Q: What does GGA-PBEsol give for Co3Ge4Zr (space group Pm)?
A: The energy of formation is -0.30 eV/atom.

Q: What does GGA-PBEsol give for Co4Mn3 (space group R-3m)?
A: The energy of formation is 0.04 eV/atom.

Q: What does GGA-PBEsol give for Ba2Cd2Cu2Te5 (space group P1) (P1 site ordering, fraction of unlike pairs = 56%)?
A: The energy of formation is -0.73 eV/atom.

Q: What does r2SCAN-L give for Mg2TaSe3 (space group P-3m1)?
A: The energy of formation is -0.79 eV/atom.

Q: What does GGA-PBEsol give for Ca2IrO6Zn (space group R3)?
A: The energy of formation is -1.85 eV/atom.

Q: What does HSE give for AuCa8Pd5Zn2 (space group Fmm2) (Fmm2 site ordering, fraction of unlike pairs = 17%) (remark: doubtful: it includes the strain energy of another functional's geometry)?
A: The energy of formation is -0.66 eV/atom.

Q: What does r2SCAN+D3(BJ) give for PdPtSSe3 (space group P1)?
A: The energy of formation is -0.36 eV/atom.

Q: What does optPBE-vdW give for Al3As2Ga3Sb4 (space group P3m1)?
A: The energy of formation is -0.22 eV/atom.

Q: What does GGA-PBEsol give for Au4Pd2Ti (space group C2/m)?
A: The energy of formation is -0.35 eV/atom.

Q: What does GGA-PBEsol give for Co4Ge4V3 (space group Immm)?
A: The energy of formation is -0.24 eV/atom.

Q: What does r²SCAN give for AsTi3 (space group Pm-3n)?
A: The energy of formation is -0.55 eV/atom.

Task: estimate the r2SCAN+D4 result for Li2MgCuF6 (space group P4/mmm) (remark: doubtful: it includes the strain energy of another functional's geometry).
Answer: energy of formation -2.76 eV/atom

Task: estimate the optB86b-vdW result for ZrCuSi (space group P63/mmc) (remark: doubtful: it includes the strain energy of another functional's geometry).
Answer: energy of formation -0.64 eV/atom

Task: estimate the HSE result for HfMnCoSn (space group F-43m).
Answer: energy of formation 0.15 eV/atom

Q: What does GGA-PBEsol give for Al4As2NP (space group P3m1)?
A: The energy of formation is -0.45 eV/atom.

Task: estimate the rev-vdW-DF2 result for Mo3S4Se2Te2W (space group P3m1).
Answer: energy of formation -0.68 eV/atom